DFT results

VAlB<sub>3</sub> (Cmcm) by r²SCAN => shear modulus of elasticity 155 GPa, elastic modulus 381 GPa
Co3BO6 (P21) by r2SCAN+U => shear modulus of elasticity 116 GPa, elastic modulus 294 GPa
tetragonal Be₄Ni₄Tm (I4/mmm, tetragonal) by GGA-PBE => shear modulus of elasticity 57.8 GPa, elastic modulus 152 GPa
Pt2IrSi (C2/m), no spin by r²SCAN => shear modulus of elasticity 77 GPa, elastic modulus 210 GPa
V<sub>3</sub>Mo<sub>2</sub>GaC<sub>4</sub> (P-6m2), spin-restricted by r²SCAN => shear modulus of elasticity 172 GPa, elastic modulus 423 GPa
InIrS (Pmn2<sub>1</sub>) by r²SCAN => shear modulus of elasticity 65.4 GPa, elastic modulus 166 GPa
HfCo<sub>2</sub>Si<sub>2</sub> (I4/mmm) by r²SCAN => shear modulus of elasticity 123 GPa, elastic modulus 308 GPa
NbSiO4 (I41/amd) by r²SCAN => shear modulus of elasticity 87 GPa, elastic modulus 231 GPa
NaBaGa<sub>2</sub>Sn<sub>2</sub> (P6<sub>3</sub>/mmc), spin-restricted by r²SCAN => shear modulus of elasticity 20 GPa, elastic modulus 49 GPa
double perovskite K<sub>2</sub>LiInF<sub>6</sub> by r²SCAN => shear modulus of elasticity 25.9 GPa, elastic modulus 66 GPa
A15 Cr<sub>3</sub>Ir, spin-restricted by GGA-PBE => shear modulus of elasticity 109 GPa, elastic modulus 289 GPa
Ta<sub>3</sub>Si<sub>5</sub>P (C2) by r²SCAN => shear modulus of elasticity 150.2 GPa, elastic modulus 358 GPa